Simulation summary

Compound & Symmetry & Case & Functional & Remark & Isotropic hyperfine coupling constant a$_{iso}$ for ⁶³Cu [MHz] \\
\hline
cubic BN (boron nitride) & F$\bar{4}$3m, No. 216 & Cu-for-B substitution, charge +1, spin 3/2, about Td symmetry, nucleus: Cu with 4 N at 1.80 Å, part of the defect and with the most spin & DFT-HSE06 & transition-metal guests' couplings missed their lab check; much of the isotropic part may be the PAW potential's error; the orbital term is left out, and may be large & -238 \\
α-aluminium oxide & - & Ca-for-Al substitution paired with Cu at an interstitial site, charge +1, spin 1/2, about C1 symmetry, nucleus: Cu with 6 O at 1.86 to 2.03 Å and 2 Al at 2.23 to 2.27 Å, part of the defect and with the most spin & PBEsol on HSE06 geometries & transition-metal guests' couplings missed their lab check; much of the isotropic part may be the PAW potential's error; the orbital term is left out, and may be large & -119 \\
monoclinic hafnium dioxide & - & In-for-Hf substitution paired with Cu at an interstitial site, charge +1, spin 1/2, about C1 symmetry, nucleus: Cu with 4 O at 1.90 to 1.93 Å, 1 In at 2.51 Å and 1 Hf at 2.58 Å, part of the defect and with the most spin & r2SCAN on HSE06 geometries & transition-metal guests' couplings missed their lab check; much of the isotropic part may be the PAW potential's error; the orbital term is left out, and may be large & -344 \\
ZnO (zinc(II) oxide) & - & Cu-for-Zn substitution paired with a Li-for-Zn substitution, charge 0, spin 1, about Cs symmetry, nucleus: Cu with 4 O at 1.85 to 1.92 Å, part of the defect and with the most spin & DD-PBE0 on HSE06 geometries & transition-metal guests' couplings missed their lab check; much of the isotropic part may be the PAW potential's error; the orbital term is left out, and may be large & -266 \\
Ge (germanium) & - & substitutional Cu atom, at the measured lattice, charge 0, spin 1/2, about Cs symmetry, nucleus: Cu with 4 Ge at 2.30 to 2.38 Å, part of the defect and with the most spin & DFT-HSE06 & transition-metal guests' couplings missed their lab check; probably depends on the cell's size; sensitive to the k-mesh; much of the isotropic part may be the PAW potential's error; rough, as it's sensitive to the k-mesh; the orbital term is left out, and may be large & -39.0 \\
beta-silicon carbide & - & Cu-for-Si substitution, 3C polytype, charge -2, spin 1/2, about C1 symmetry, nucleus: Cu with 4 C at 2.01 to 2.04 Å, part of the defect and with the most spin & DFT-HSE06 & transition-metal guests' couplings missed their lab check; much of the isotropic part may be the PAW potential's error; the orbital term is left out, and may be large & -151 \\
argutite (germanium oxide) & - & Cu-for-Ge substitution, charge 0, spin 3/2, about Cs symmetry, nucleus: Cu with 6 O at 1.90 to 1.98 Å, part of the defect and with the most spin & PBEsol on HSE06 geometries & transition-metal guests' couplings missed their lab check; not a gapped ground state in this method; much of the isotropic part may be the PAW potential's error; the orbital term is left out, and may be large & -121 \\